{"formula": "CsRbTiF6", "sg": "P3m1", "case": "(11-20) surface, 12.1 Å film", "xc": "HSE06", "E_vac − E_VBM [eV]": 9.40}
{"formula": "Bi6Sb2Se7S5", "case": "two-dimensional crystal", "xc": "PBEsol+D3(BJ)", "remark": "doubtful", "E_vac − E_VBM [eV]": 6.07}
{"formula": "rutile-type silica", "case": "(110) face, 6.0-Å-thick slab", "xc": "PBE+D3", "E_vac − E_VBM [eV]": 8.14, "lab value": "SiO2 (amorphous): ionisation energy 9.4 eV"}
{"formula": "rhombohedral InGa2AlAs4", "sg": "R3m, no. 160", "case": "(11-20) face, 10.3-Å-thick slab", "xc": "AM05", "E_vac − E_VBM [eV]": 4.88}
{"formula": "PbFI", "case": "Bi_Pb in a sheet, +1.5% in-plane biaxial strain, 1 in 8 substituted", "xc": "HSE06", "remark": "doubtful", "E_vac − E_VBM [eV]": 5.90}
{"formula": "zinc-blende mercury selenide", "case": "(110) face, 13.1-Å-thick slab", "xc": "optB88-vdW", "E_vac − E_VBM [eV]": 5.51, "lab value": "HgSe (F-43m): ionisation energy 5.8 eV (photoelectric threshold)"}
{"formula": "BaScO2I", "sg": "Cmcm", "case": "(100) surface, 9.1 Å film", "xc": "HSEsol", "E_vac − E_VBM [eV]": 5.26}
{"formula": "CdHg2Te3", "case": "thin film exposing the (010) face, approximately 14 Å thick, {110} in cubic notation", "xc": "HSE06", "E_vac − E_VBM [eV]": 5.46}